| Crystal | Space group | Case | Theory | Result |
|---|---|---|---|---|
| Fe<sub>2</sub>Ni | P-3m1 | under biaxial strain of +0.75% in the (10-10) plane | PBEsol | net spin moment 1.89 μB/atom |
| InGa<sub>3</sub>O<sub>6</sub> | R3 | under biaxial strain of -0.8% in the (0001) plane | PBEsol | volume 10.3 Å³ per atom |
| Sn3P2 | Pn-3m | - | PBEsol | formation energy per atom 0.25 eV/atom |
| MoReSe4 | P-6m2 | - | rev-vdW-DF2 | volume 20.3 Å³ per atom |